Computed values

PBEsol ΔSCF on r2SCAN geometries gives Li on the Ga site adjacent to Sn on the Ga site in GaN (charge -1, atom: Sn with 4 N at 1.99 to 2.09 Å, part of the defect) (remark: such values missed their lab check, which had only other elements) a Sn 3d XPS chemical shift vs. Sn on the Ga site (q = +1) of -0.93 eV.
r2SCAN ΔSCF gives Cu on Ga's site next to Sn on Ga's site in zinc-blende GaAs (space group F-43m) (charge -1, atom: Sn with 4 As at 2.58 to 2.61 Å, part of the defect) (remark: such values missed their lab check, which had only other elements; one k-point can split like atoms by about 0.3 eV) a Sn 3d XPS chemical shift vs. Sn on the Ga site (q = +1) of -0.60 eV, an initial-state contribution to the Sn 3d core-level shift relative to substitutional Sn on the Ga site in charge state +1 of -0.58 eV and a final-state contribution to the Sn 3d core-level shift relative to Sn on the Ga site in charge state +1 of -0.02 eV.
r2SCAN ΔSCF predicts that S on the O site adjacent to Sn on the Hf site in m-HfO₂ (charge -2, on the O site with 3 Hf at 2.04 to 2.14 Å, atom: Sn with 6 O at 2.15 to 2.69 Å and 1 S at 2.65 Å, part of the defect) (remark: such values missed their lab check, which had only other elements) has a Sn 3d XPS chemical shift vs. Sn on the Hf site (q = 0) of -2.28 eV, an initial-state contribution to the Sn 3d core-level shift relative to substitutional Sn on the Hf site in charge state 0 of -1.98 eV and a final-state contribution to the Sn 3d core-level shift relative to Sn on the Hf site in charge state 0 of -0.30 eV.
r2SCAN ΔSCF gives Sn on the In site adjacent to Zn on the In site in cubic In₂O₃ (charge 0, on the In site with 6 O at 2.13 to 2.23 Å and the In site with 6 O at 2.18 Å, atom: Sn with 6 O at 2.05 to 2.11 Å, part of the defect) (remark: such values missed their lab check, which had only other elements) a Sn 3d XPS chemical shift vs. Sn on the In site (q = +1) of -0.50 eV, an initial-state contribution to the Sn 3d core-level shift relative to substitutional Sn on the In site in charge state +1 of -0.49 eV and a final-state contribution to the Sn 3d core-level shift relative to Sn on the In site in charge state +1 of -0.01 eV.
PBEsol ΔSCF on HSE06+D3(BJ) geometries predicts that a Sn atom (bonded to 4 O at 2.06 to 2.14 Å and 1 Al at 2.66 Å; 1.9 Å from the defect's centre; 2.0 Å into the SnO from the interface) at a regular Sn-Al bond with added H (charge +1; 0.3 Å into the SnO from the interface) in a stack of a-Al₂O₃-coated SnO(001) (remark: atoms' shifts narrowly missed their lab check; one small model of the interface; the passivant doesn't stay bonded at the defect; the named bond stays whole, and another breaks) has a Sn 3d core-level shift relative to the mean binding energy inside defect-free SnO of 0.65 eV, a Sn 3d initial-state shift with respect to the average binding energy in the interior of the SnO without the defect of 0.51 eV and a Sn 3d core-level shift due to final-state screening, measured from the interior average of the SnO with the defect absent of 0.14 eV.